Computed values

Cd2Mg6S5Te3 (P3m1, trigonal), -0.5% biaxial strain parallel to (0001) by B3LYP => calculated electronic band gap 1.71 eV
Fe7Ni3 (C2/m, monoclinic), +2% [001] uniaxial strain by r2SCAN meta-GGA => magnetic moment per atom 2.11 μB per atom [measured: unstrained Fe0.7Ni0.3 (alloy): saturation moment per atom = 2.272 μB (2 K, mean moment, mainly bcc with minor fcc before annealing)]
EuPd5 (F-43m, cubic) by DFT (PBEsol) => volume per atom 17.0 Å^3/atom
CdHg3S4 (P-43m) by DFT (PBEsol) => volume per atom 25.4 Å^3/atom